DFT results

According to r2SCAN meta-GGA, the (401) surface of ScZr5N4 (space group C2/m) has a surface energy of 2.0 J/m2.